Computed values

1. Ti2ReHg (Fm-3m): r2SCAN+rVV10 shear modulus G 54 GPa, tensile modulus 148 GPa
2. MoCoB (Pnma): r2SCAN shear modulus G 195 GPa, tensile modulus 489 GPa